Calculated properties

Calculations on the gas-phase reaction Hf(MeCp)(OMe)3 → Hf(MeCp)(OMe)2 + OMe with ωB97M-V//PBE0-D3(BJ) (remark: not checked against measurements) yield a bond dissociation enthalpy at 298 K of 463.7 kJ/mol, a Gibbs energy of reaction at 298 K and 1 bar of 410 kJ/mol, a Gibbs energy of reaction at 500 K and 1 bar of 371 kJ/mol and a Gibbs energy of reaction at 700 K and 1 bar of 333 kJ/mol. Calculations on gaseous POF2⁻ (singlet, anion of: difluorooxophosphorus) with ωB97X-D3(BJ) yield a P-O distance of 1.493 Å, a P-F distance (center to ligand) of 1.668 Å, a F-P-F angle of 92 degrees and a F-P-O angle of 105 degrees. With optB88-vdW//r2SCAN+rVV10, we obtain for the reaction Ru(C6H6)(chd) → Ru(C6H6)* + chd (Ru(C6H6)(chd) = (benzene)(1,3-cyclohexadiene)ruthenium) at a full inhibitor layer of acetylacetone (enol) (bound by Hacac + NH2* → C5H7O2* + NH3; 3.4 per nm²), less one molecule per cell, on a-Si₃N₄ with an areal density of 4.3 per nm² for NH₂ and 4.3 per nm² for NH (surface cell area 1.16 nm²) (remark: not checked against measurements; a spectator ligand has slipped on or left its metal; its edge-sharing tetrahedra may be unusually reactive; one patch of a glass that a learned potential made; the slab has a lower form) a reaction energy (from the separated reactants to the separated products) of 2.64 eV. Calculations on the gas-phase dissociative electron attachment e⁻ + AlH(nBu) → AlH + nBu⁻ with ωB97M-V//ωB97X-D3(BJ) (remark: not checked against measurements) yield a thermochemical threshold energy at 0 K of 1.67 eV. Calculations on the etch step *Al + *OH + HF(g) → *Al-F + H2O(g) (HF turning OH into H2O) on AlN(0001) with 75% of the surface Al atoms terminated by OH and 25% by H₂O (1.00 nm² supercell) with rev-vdW-DF2//r2SCAN+rVV10 (remark: not checked against measurements; the polar slab has an unscreened field; the surface is metastable, as it has a lower form) yield a transition-state energy (relative to the separated reactants) of -0.23 eV and a reverse barrier (from the adsorbed products) of 0.46 eV. Calculations on MoO2Cl2 adsorbed on a full inhibitor layer of acetic acid (bound by AcOH + OH* → C2H3O2* + H2O; 3.9 per nm²), less one molecule per cell, on a-Ta₂O₅ (4.7 OH/nm²) (surface cell area 1.27 nm²) with rev-vdW-DF2//r2SCAN+rVV10 (remark: not checked against measurements; one patch of a glass that a learned potential made; the slab has a lower form) yield a molecular adsorption energy (negative if bound) of -1.46 eV. Calculations on the elementary step cyclo[C(CH₃)CH₂CH₂CH₂CH₂]* → cyclo[C(CH₃)CH₂CH₂CH₂CH]* + H* on the Rh(211) surface with r2SCAN+rVV10//rev-vdW-DF2 (remark: the same calculation in rev-vdW-DF2 missed its lab check; the slab's lower magnetic state isn't used) yield an activation barrier from the adsorbed reactant of 0.01 eV. Calculations on one chromium atom on an unsupported 1T-PtSe₂ monolayer with two selenium vacancies, one on each side, at the closest possible distance (at its adsorption site) with r2SCAN+rVV10 yield a Bader charge of Cr of 0.95 e, a Hirshfeld moment of Cr of 3.89 μB, a net spin moment of 4 μB and a shortest Cr-Pt distance of 2.50 Å. With ωB97M-V//ωB97X-D3(BJ), we obtain for the gas-phase dissociation AlF2Br⁻ → AlF2 + Br⁻ (remark: not checked against measurements) a dissociation energy at 0 K of 2.11 eV. Calculations on a substitutional beryllium impurity in nickel with RPBE (remark: this method missed its lab check) yield a change in formation energy at a hydrostatic volume change of -1.5% of -57 meV, a change in formation energy at a hydrostatic volume change of +1.5% of 53 meV, a change in formation energy at -2% biaxial strain in the (111) plane of -119 meV, a change in formation energy at +2% biaxial strain in the (111) plane of 91 meV, a change in formation energy at -1% strain under uniaxial stress along [100] of -12 meV and a change in formation energy at +1% strain under uniaxial stress along [100] of 9 meV. With r2SCAN+rVV10, we obtain for the etch step (*O)2SiF2 + CF4(g) → (*O)SiF3 + *OCF3 (CF4 breaking the Si-O back bond) on α-quartz SiO2(0001) with 9.7 geminal silanols per nm² (1.44 nm² cell) (remark: charges from the smooth valence density) a Bader charge of the reacting O atom at the transition state of -1.51 e, a Bader charge of the reacting Si atom at the transition state of 3.28 e, a Bader charge of the reacting C atom at the transition state of 2.60 e and a Bader charge of the reacting F atom at the transition state of -0.85 e. With ωB97M-V//ωB97X-D3(BJ), we obtain for gaseous LaCl2(OH2) (name: aquadichlorolanthanum) (remark: not checked against measurements) an adiabatic electron affinity of 0.99 eV. Calculations on the NiAl(110) surface carrying 26.0 adsorbed fluorine atoms per nm², with no adsorbates beforehand (0.92 nm² supercell) with r2SCAN+rVV10 (remark: a rebuilt layer, which a real surface needn't reach; from a provisional projection) yield a mean ICOHP of the intact back bonds to Ni before the modification (lifted surface Al bonded to 3 F of the added atoms) of -1.63 eV and a mean ICOHP of the intact back bonds to Ni after the modification (lifted surface Al bonded to 3 F of the added atoms) of -2.15 eV. Calculations on NiCp2 adsorbed on fluorinated monoclinic HfO2(-111), with 18.3 F per nm² (adsorbed without dissociation, 0.76/nm²) with r2SCAN+rVV10 (remark: the surface is metastable, as it has a lower form; a bond of the surface opens) yield a shortest nonbonded distance from adsorbate C to surface Hf of 3.42 Å, a largest change in Ni-C bond length on adsorption of -0.023 Å and a largest change in C-C bond length on adsorption of 0.011 Å. Calculations on interstitial Fe in TiSi2 [Fddd] with optB86b-vdW on r2SCAN geometries (remark: not checked against measurements) yield a solution energy (against bulk Fe) of 1.19 eV. Calculations on the reaction Hf(NMe2)4 → C8H23HfN4* + H* (by C-H scission; Hf(NMe2)4 = tetrakis(dimethylamido)hafnium) at a full inhibitor layer of (dimethylamino)trimethylsilane (bound by SiMe3(NMe2) → SiC5H14N* + ½ H2; 2.0 per nm²) on bare Co(0001) (1.47 nm² cell) with optB88-vdW//r2SCAN+rVV10 (remark: not checked against measurements; an unconfirmed saddle; the inhibitors move aside, over an unknown barrier) yield a transition-state energy (relative to the separated reactants) of -0.06 eV and an activation barrier (from the adsorbed state) of 1.05 eV. Calculations on the gas-phase dissociative electron attachment e⁻ + Me2O → OCH3⁻ + CH3 (parent molecule: dimethyl ether) with PBE0-D3(BJ)//ωB97X-D3(BJ) (remark: not checked against measurements) yield a thermochemical threshold energy at 0 K of 1.98 eV. With scalar-relativistic r2SCAN, we obtain for an isolated Al⁰–Hf⁰ atom pair (lowest-energy state found, classical scattering from the repulsive branch, as a function of c.m. collision energy) (remark: not checked against measurements) a momentum-transfer cross section (at 100 eV) of 3.91 Å², a momentum-transfer cross section (at 300 eV) of 2.32 Å², a momentum-transfer cross section (at 1000 eV) of 1.18 Å² and a momentum-transfer cross section (at 3000 eV) of 0.597 Å². Calculations on an O vacancy holding one H in amorphous In-Ga-Zn oxide (In:Ga:Zn = 2:1:1) (mean over sites) with HSE06 (relaxed in HSE06) + transition-state theory with r2SCAN prefactors (remark: a learned potential made the glass; not checked against measurements) yield a log10 of the lowest-barrier hop's rate per second (charge +1, from H on metal to a hydroxyl, at 100 °C) of -2.4, a log10 of the lowest-barrier hop's rate per second (charge +1, from H on metal to a hydroxyl, at 250 °C) of 2.0 and a log10 of the lowest-barrier hop's rate per second (charge +1, from H on metal to a hydroxyl, at 400 °C) of 4.5. Calculations on the carbon–hydrogen complex (C_Si–Hᵢ) in 4H-carborundum (4H polytype, charge 0, Cs symmetry, local vibrational mode: the 4th highest of 5, mostly of atoms other than the defect's H and C, in a phonon gap) with r2SCAN (remark: its lab check passed, but had no case like this) yield an isotope shift of the harmonic wavenumber (¹³C in place of ¹²C at the defect's C) of -1.4 cm-1 and an isotope shift of the harmonic wavenumber (¹³C in place of ¹²C at a C 1.58 Å from the defect's C) of -14.9 cm-1. Calculations on the gas-phase oxidative addition Ru(PhEt) + NH3 → RuH(PhEt)(NH2) (PhEt: ethylbenzene) with PW6B95-D3(BJ)//ωB97X-D3(BJ) (ωB97X-V for some structures) (remark: the same calculation in ωB97M-V missed its lab check on transition metals' reaction enthalpies) yield a reaction enthalpy at 298 K of -158.6 kJ/mol. Calculations on intermetallic Ru₂Al₃ [I4/mmm] ((100) single crystal, transport along [010], fully diffuse surface scattering (p = 0)) with r2SCAN + a Boltzmann size-effect model (remark: not checked against measurements; its bulk resistivity comes from a calculation that missed its lab check) yield a square-wire resistivity at 295 K (5 nm wide) of 20.6 μΩ cm, a square-wire resistivity at 295 K (10 nm wide) of 13.6 μΩ cm and a square-wire resistivity at 295 K (20 nm wide) of 9.91 μΩ cm. Calculations on an O atom (bonded to 1 In, 2 Ga and 1 Zn; to 1 In and 2 Ga without the defect; 2.80 Å from the defect) at an O vacancy holding one H (charge +1; as H on metal; the missing O was bonded to 2 Ga and 2 Zn; nearest metals Zn at 1.6 Å, Zn at 2.2 Å, Ga at 2.3 Å, Ga at 2.6 Å and Ga at 3.5 Å) in a-InGaZnO₄ (cooling rate 3 K/ps) with r2SCAN (remark: such values missed their lab check; a learned potential made the glass) yield a quadrupole coupling C_Q of ¹⁷O of 5.28 MHz and a field-gradient asymmetry η of 0.41. Calculations on the reaction CHNH2* → NH2* + CH* on Si-terminated NiSi2(111) with harmonic transition-state theory on r2SCAN+rVV10//rev-vdW-DF2 (remark: the same calculation in rev-vdW-DF2 missed its lab check on barriers) yield a log10 of the forward rate constant in s⁻¹ (200 °C) of 0.5, a log10 of the forward rate constant in s⁻¹ (300 °C) of 2.6, a log10 of the forward rate constant in s⁻¹ (400 °C) of 4.1 and a log10 of the backward rate constant in s⁻¹ (300 °C, per site at unit coverages) of -1.5.